First-principles data

Within r2SCANh+D4, Cd_Ga (site 1 of 3) in InGa3Se3S (P3m1) (8.33% Cd doping) (remark: doubtful) is found to have a net spin magnetisation per cell of 0.500 μ_B and a highest spin moment of any atom of 0.052 μ_B.
N substituting for O (site 4 of 4) in Cu2InAlO4 (P-6m2) (12.5% N) was studied in GGA-PBEsol, where its net spin magnetisation per cell equals 1 μ_B and its highest spin moment of any atom equals 0.394 μ_B.
Within GGA-PBEsol, Se_Cl in ordered CsCl0.5Br0.5 (P4/mmm) (1/8 substitution) is found to have a net spin magnetisation per cell of 0.998 μ_B and a highest spin moment of any atom of 0.473 μ_B.
N_C in CsY2CAs (P4mm) (1/6 substitution) was studied in HSEsol (remark: doubtful), where its net spin magnetisation per cell equals 1 μ_B.
Within r²SCAN, Nb substituting for Ti in HfTiO4 (P21212) (1 in 4) is found to have a net spin magnetisation per cell of 1 μ_B and a highest spin moment of any atom of 0.370 μ_B.
P_S in hexagonal zinc sulfide (5.56% P doping) was studied in GGA-PBEsol (remark: doubtful), where its net spin magnetisation per cell equals 0.004 μ_B and its highest spin moment of any atom equals 0.001 μ_B.
Within GGA-PBEsol, Bi_Ge (4-fold site) in ordered Ge1.5Si1.5N4 (Imm2) (1/6 substitution) (remark: doubtful) is found to have a net spin magnetisation per cell of 0.248 μ_B and a highest spin moment of any atom of 0.046 μ_B.
Ga_Zn in Zn3Al2S6 (R3) (1/9 substitution) was studied in GGA-PBEsol (remark: doubtful: the moment doesn't fit the electron count, so bands are partly filled on this k-mesh), where its net spin magnetisation per cell equals 0.828 μ_B and its highest spin moment of any atom equals 0.228 μ_B.
Neutral V_Rb in Rb2MoAgCl6 (Fm-3m) (30 atoms/cell) was studied in GGA-PBEsol (remark: doubtful), where its net spin magnetisation per cell equals 7.997 μ_B.
Within PBEsol+D3, neutral V_Ga in CuAu-ordered Ga0.5Al0.5N (P-4m2) (32 atoms/cell) is found to have a net spin magnetisation per cell of 3 μ_B and a highest spin moment of any atom of 0.224 μ_B.
Neutral V_P (site 3 of 3) in GaAl3P3As (Pmm2) (32 atoms/cell) was studied in PBEsol+D3(BJ) (remark: doubtful), where its net spin magnetisation per cell equals 0.334 μ_B and its highest spin moment of any atom equals 0.032 μ_B.
Within PBE+D3, neutral H_i in Sr3AsCl3 (Pm-3m) (28 atoms/cell) is found to have a net spin magnetisation per cell of 1 μ_B and a highest spin moment of any atom of 0.422 μ_B.
Within r²SCAN, In_Ni in tetragonal strontium nickel molybdate (1/4 substitution) is found to have a net spin magnetisation per cell of 5 μ_B and a highest spin moment of any atom of 1.632 μ_B.
Neutral V_Br in a sheet of TiPBr (36 atoms/cell) was studied in HSE, where its net spin magnetisation per cell equals 1 μ_B and its highest spin moment of any atom equals 0.556 μ_B.
Within LDA, Te substituting for Cl in rock-salt CsCl (Fm-3m) (1 in 16) is found to have a net spin magnetisation per cell of 1 μ_B and a highest spin moment of any atom of 0.949 μ_B.
Within GGA-PBE, Bi_Se in 2H-tungsten diselenide (P6_3/mmc) (1/16 substitution) (remark: doubtful) is found to have a net spin magnetisation per cell of 0.060 μ_B and a highest spin moment of any atom of 0.006 μ_B.